Simulation summary

| Crystal | Symmetry | Theory | Result |
|---|---|---|---|
| Nb7O12F9 | R3 | r2SCAN+rVV10 | ρ_calc 3.96 g/cm^3; energy above the convex hull of competing phases -5 meV per atom; cohesive energy Ec 6.34 eV/atom; D(EF) 0.26 per eV per atom |
| Nd7Th | Fm-3m, cubic | r2SCAN | r2SCAN logarithmically averaged phonon energy ħω_log 7.4 meV; clean-limit London penetration depth (r2SCAN) 72 nm; ξ_clean (r²SCAN) 40 nm; relative spread of the superconducting gap Δk across the Fermi surface in r2SCAN 22 %; λ⟨ω²⟩ (r2SCAN) 74 meV² |
| BaPt5Si | P4/mmm, tetragonal | PBEsol | shear modulus 42 GPa; elastic modulus (E) 115 GPa |
| MgPd2PtAl2 | Pmc21, orthorhombic | r2SCAN | second-highest principal plasma energy divided by the highest 0.92; planar-surface αs 27 %; light transmittance τv of a layer of thickness 10 nm under daylight illumination 53 %; plasmonic quality factor −ε1/ε2 at 800 nm 3.34; reflectance at 800 nm 89 %; polarization-dependent reflectance difference (800 nm) 6 points |